compound, space group, case, functional, remark, min. In-In distance at max. stress (neighbors defined at zero strain) [Å], longest In–In bond length at peak stress (bonds as defined in the unstrained crystal) [Å]
indium metal (In), I4/mmm, "bct structure, (011) plane sheared toward [1-11], with the other stresses relaxed", r2SCAN, "in r2SCAN the structure is unstable, or nearly so, even before it's strained", 3.18, 3.55